{"formula": "single hafnium adatom at an A-type step, with its square microfacet, on Os(0001)", "xc": "r2SCAN+rVV10", "remark": "this method missed its lab check on barriers; the program warned about an electronic state", "Ea for step descent by hopping (initial state at the upper step edge) [eV]": 0.817, "descent saddle-point energy for the exchange mechanism, relative to the upper-edge adsorption site [eV]": 0.967}